Task: estimate the G0W0@r2SCAN result for the indium aluminum antimonide InAl$_3$Sb$_4$ (space group Pmn2$_1$, orthorhombic) (start: r²SCAN).
Answer: smallest vertical quasi-particle gap at the G₀W₀ level with an r²SCAN reference 1.62 eV and G₀W₀/r²SCAN gap difference E$_g$(direct) − E$_g$(fundamental) 0.00 eV

Task: estimate the derived from a search for surface states (r2SCAN) result for Ba$_2$Ge$_3$SiO$_{10}$ (space group Pc, monoclinic).
Answer: surface-to-bulk band gap ratio (semilocal DFT) 95 %